TaAl4 [C2/m]
functional: PET-OMAD-S (machine-learned potential)
volume: 17 Å³ per atom

gallium arsenide [I4̄m2], neutral Gaᵢ center, in-plane strain: -3% biaxial, plane: (001), cell size: 32 atoms, μ_As at the As-rich limit
functional: MACE-MPA-0 (machine-learned potential)
defect formation energy: 3.1 eV

EuZn₂P₂(112̄0) surface [P3̄m1], slab thickness = 6.0 Å
functional: MACE-MPA-0 (machine-learned potential)
surface energy: 0.8 J/m²

In₂NAs [P3m1]
functional: LDA
density of states within about 0.4 eV of the Fermi level: 0.198 states/eV per atom

PtSeTe(112̄0) surface [P3m1], slab thickness = 7.8 Å
functional: PBEsol
surface energy: 1.0 J/m²

fluorite-type platinum dialuminide(3 1 1) surface [Fm3̄m], slab thickness = 10.7 Å
functional: PBE
remark: doubtful: it includes the strain energy of another functional's geometry
surface energy: 1.7 J/m²

inverse Heusler Mn₂RuSi [F4̄3m]
functional: PBEsol
remark: doubtful
volume: 12 Å³ per atom

CoPdNi [P3m1]
functional: PBE
density of states within about 0.2 eV of the Fermi level: 1.274 states/eV per atom
mean Fermi velocity: 2.916 10⁵ m/s
spin polarisation near the Fermi level: -72.87 %
shear modulus (Hill average): 81.24 GPa
Young's modulus (Hill average): 212.5 GPa
elastic constant C11: 314.1 GPa